Computed values

At the DFT-r2SCAN level, the (10-11) surface of Ag4Ru4O13 (R-3m) shows a surface energy of 0.96 J/m².

At the DFT-r2SCAN level, the (112) surface of Na2MoO4 (Pnma) shows a surface energy of 0.43 J/m².

At the r2SCAN+rVV10 level, the (112) surface of LiMg4Zn2AlO8 (I4/mmm) shows a surface energy of 2.41 J/m².

At the DFT-PBEsol level, the (203) surface of Y4Hf6Ga2N5 (C2/m) shows a surface energy of 1.84 J/m².

According to DFT-r2SCAN, Al6F19 (1-10) (P1) (remark: may be polar) has a surface energy of 0.88 J/m².

According to r2SCAN+rVV10, Cd3Mg3S8Zn2 (11-20) (R3m) has a surface energy of 0.67 J/m².

According to r2SCAN+rVV10, the (001) surface of EuMgHg10Se4S8 (P1) has a surface energy of 0.43 J/m².

At the DFT-r2SCAN level, Ga15PbSb15Sn (010) (Cm) shows a surface energy of 0.56 J/m².

At the DFT-r2SCAN level, the (010) surface of HfTa3Ni2 (Fmm2) (no spin) shows a surface energy of 2.66 J/m².

At the DFT-r2SCAN level, the (010) surface of Pd2GaGe (P21/m) shows a surface energy of 1.22 J/m².

At the r2SCAN+rVV10 level, Cd3Te4Zn (102) (I-42m) shows a surface energy of 0.39 J/m².

According to DFT-r2SCAN, Bi10Cu12GdS36ScSr12 (011) (Pm) has a surface energy of 0.40 J/m².

According to DFT-r2SCAN, Co6FeGe3 (100) (P2_1/m) has a surface energy of 1.37 J/m².

At the r2SCAN+rVV10 level, IInPb2Te2 (021) (Cmcm) shows a surface energy of 0.30 J/m².

According to DFT-r2SCAN, the (0001) surface of KTiO(OH)3 (R-3c) has a surface energy of 0.27 J/m².

According to DFT-r2SCAN, the (130) surface of TaCo5 (Pmmn) has a surface energy of 2.43 J/m².